Computed values

DFT-PBEsol run on hcp Mg [P6₃/mmc, #194], -3% biaxial strain in the (0001) plane finished: strain normal to the (0001) plane = 3.297 %
DFT-PBEsol run on trigonal YGaN₂ [P3m1, #156], -2% biaxial strain in the (0001) plane finished: strain normal to the (0001) plane = 2.229 %
DFT-PBEsol run on rhombohedral ordered Sc₀.₅Al₀.₅N [R3̄m, #166], -2.4% biaxial strain in the (0001) plane finished: strain normal to the (0001) plane = 0.894 %
DFT-PBEsol run on KZnSb [P-6m2], +3% biaxial strain in the (0001) plane finished: strain normal to the (0001) plane = -0.854 %
DFT-PBEsol run on hexagonal LuAuGe [P6₃mc, #186], +4.5% biaxial strain in the (0001) plane finished: strain normal to the (0001) plane = -2.959 %
DFT-PBEsol run on layered LiNbO₂, +1.5% biaxial strain in the (0001) plane finished: strain normal to the (0001) plane = -0.506 %
DFT-PBEsol run on layered LiRhO2 [R-3m], -1% biaxial strain in the (0001) plane finished: strain normal to the (0001) plane = 0.960 %
DFT-PBEsol run on wurtzite ZnO [P6₃mc, #186], -1% biaxial strain in the (0001) plane finished: strain normal to the (0001) plane = 1.005 %